Computed values

Q: What does PBE0-D3(BJ)/SMD//B3LYP-D4 with 12 explicit outer waters give for ligand exchange between [TiO(OH)₄]²⁻ and C₆H₆O₃ in water (yielding [TiO(C₆H₅O₃)(OH)₃]²⁻ + H₂O) (ligand, in any protonation state: maltolate) (remark: not checked against measurements, and ωB97M-V/SMD's mean absolute error on binding constants is 2.5 log units)?
A: The decadic logarithm of Keq at 25 °C is 5.8.

Task: estimate the r2SCAN-D4/SMD//B3LYP-D4 with 12 explicit outer waters result for the aqueous equilibrium [Sb(OH)6]⁻ + H4SiO4 ⇌ [Sb(H3SiO4)(OH)5]⁻ + H2O (ligand, in any protonation state: silicate) (remark: not checked against measurements, and ωB97M-V/SMD's mean absolute error on binding constants is 2.5 log units).
Answer: decadic logarithm of Keq at 25 °C 1.2

Q: What does r2SCAN-D4/SMD//B3LYP-D4 with 12 explicit outer waters give for the aqueous speciation reaction [WO(OH)₃(H₂O)₂] + H₄SiO₄ = [WO(H₃SiO₄)(OH)₂(H₂O)₂] + H₂O (ligand, in any protonation state: silicate) (remark: not checked against measurements, and ωB97M-V/SMD's mean absolute error on binding constants is 2.5 log units)?
A: The decadic logarithm of Keq at 25 °C is 0.3.

Task: estimate the LC-ωPBE-D3(BJ)/SMD//B3LYP-D4 with no outer waters result for ligand exchange between [Ge(OH)₆]²⁻ and C₆H₆O in water (yielding [Ge(C₆H₅O)(OH)₅]²⁻ + H₂O) (ligand, in any protonation state: phenolate) (remark: not checked against measurements, and ωB97M-V/SMD's mean absolute error on binding constants is 9.3 log units).
Answer: decadic logarithm of Keq at 25 °C 0.5

Task: estimate the r2SCAN-D4/SMD//B3LYP-D4 with 12 explicit outer waters result for the reaction of [NbO(OH)₃(H₂O)₂] with H⁺ and Br⁻ in water to give [NbOBr(OH)₂(H₂O)₂] and H₂O (remark: not checked against measurements, and ωB97M-V/SMD's mean absolute error on binding constants is 2.5 log units).
Answer: decadic logarithm of Keq at 25 °C -2.7

Q: What does ωB97M-V/C-PCM//B3LYP-D4 with no outer waters give for [TiO(C₂H₅NO₂)(H₂O)₄]²⁺ + C₂H₅NO₂ ⇌ [TiO(C₂H₅NO₂)₂(H₂O)₃]²⁺ + H₂O in water (ligand, in any protonation state: glycinate) (remark: not checked against measurements, and ωB97M-V/SMD's mean absolute error on binding constants is 9.3 log units)?
A: The decadic logarithm of Keq at 25 °C is 11.9.

Task: estimate the r2SCAN-D4/SMD//B3LYP-D4 with no outer waters result for the reaction [Ti(C₂O₄)₂(OH)₂]²⁻ + C₂H₂O₄ ⇌ [Ti(C₂O₄)₃]²⁻ + 2 H₂O in aqueous solution (ligand, in any protonation state: oxalate) (remark: not checked against measurements, and ωB97M-V/SMD's mean absolute error on binding constants is 9.3 log units).
Answer: decadic logarithm of Keq at 25 °C 7.8

Task: estimate the PBE0-D3(BJ)/SMD//B3LYP-D4 with no outer waters result for the reaction of [TaO(OH)₄(H₂O)]⁻ with C₇H₆O₃ in water to give [TaO(C₇H₄O₃)(OH)₂(H₂O)]⁻ and 2 H₂O (ligand, in any protonation state: salicylate) (remark: not checked against measurements, and ωB97M-V/SMD's mean absolute error on binding constants is 9.3 log units).
Answer: decadic logarithm of Keq at 25 °C 10.1

Task: estimate the r2SCAN-D4/SMD//B3LYP-D4 with 12 explicit outer waters result for the ligand-exchange equilibrium [WO₂(HPO₄)(OH)(H₂O)₂]⁻ + H₃PO₄ ⇌ [WO₂(H₂PO₄)₂(OH)(H₂O)]⁻ + H₂O in water (ligand, in any protonation state: phosphate) (remark: not checked against measurements, and ωB97M-V/SMD's mean absolute error on binding constants is 2.5 log units).
Answer: decadic logarithm of Keq at 25 °C -3.1

Q: What does PBE0-D3(BJ)/SMD//B3LYP-D4 with 12 explicit outer waters give for the reaction [VO(H₃SiO₄)(OH)(H₂O)₃]⁺ + H₄SiO₄ ⇌ [VO(H₃SiO₄)₂(H₂O)₃]⁺ + H₂O in aqueous solution (ligand, in any protonation state: silicate) (remark: not checked against measurements, and ωB97M-V/SMD's mean absolute error on binding constants is 2.5 log units)?
A: The decadic logarithm of Keq at 25 °C is 0.1.

Task: estimate the PBE0-D3(BJ)/SMD//B3LYP-D4 with 12 explicit outer waters result for the aqueous equilibrium [WO4]²⁻ + C7H6O3 ⇌ [WO2(C7H4O3)(OH)2]²⁻ (ligand, in any protonation state: salicylate) (remark: not checked against measurements, and ωB97M-V/SMD's mean absolute error on binding constants is 2.5 log units).
Answer: decadic logarithm of Keq at 25 °C 2.0

Task: estimate the ωB97M-V/C-PCM//B3LYP-D4 with no outer waters result for the aqueous speciation reaction [Sb(C₂H₃O₂)(OH)₂(H₂O)] + C₂H₄O₂ = [Sb(C₂H₃O₂)₂(OH)(H₂O)] + H₂O (ligand, in any protonation state: acetate) (remark: not checked against measurements, and ωB97M-V/SMD's mean absolute error on binding constants is 9.3 log units).
Answer: decadic logarithm of Keq at 25 °C -2.4

Q: What does ωB97M-V/SMD//B3LYP-D4 with no outer waters give for the aqueous equilibrium [MoO2(C6H4O2)(OH)(H2O)]⁻ + C6H6O2 ⇌ [MoO2(C6H4O2)(C6H5O2)(H2O)]⁻ + H2O (ligand, in any protonation state: catecholate) (remark: not checked against measurements, and ωB97M-V/SMD's mean absolute error on binding constants is 9.3 log units)?
A: The decadic logarithm of Keq at 25 °C is -0.1 and the standard Gibbs free energy of reaction at 25 °C is 0.7 kJ/mol.

Q: What does ωB97M-V/SMD//B3LYP-D4 with 12 explicit outer waters plus a DLPNO-CCSD(T) correction found without them give for the aqueous speciation reaction [Pt(OH)₄(H₂O)₂] + NH₃ = [Pt(NH₃)(OH)₄(H₂O)] + H₂O (remark: not checked against measurements, and ωB97M-V/SMD's mean absolute error on binding constants is 2.5 log units)?
A: The decadic logarithm of Keq at 25 °C is 13.6.

Task: estimate the PBE0-D3(BJ)/SMD//B3LYP-D4 with no outer waters result for the reaction [Ti(H₃SiO₄)(OH)₅]²⁻ + H₄SiO₄ ⇌ [TiO(H₃SiO₄)₂(OH)₂]²⁻ + 2 H₂O in aqueous solution (ligand, in any protonation state: silicate) (remark: not checked against measurements, and ωB97M-V/SMD's mean absolute error on binding constants is 9.3 log units).
Answer: decadic logarithm of Keq at 25 °C 9.5

Q: What does PBE0-D3(BJ)/SMD//B3LYP-D4 with no outer waters give for the aqueous speciation reaction [CrO₂(OH)₂] + C₂H₄O₂ = [CrO₃(C₂H₄O₂)] + H₂O (ligand, in any protonation state: acetate) (remark: not checked against measurements, and ωB97M-V/SMD's mean absolute error on binding constants is 9.3 log units)?
A: The decadic logarithm of Keq at 25 °C is -3.8.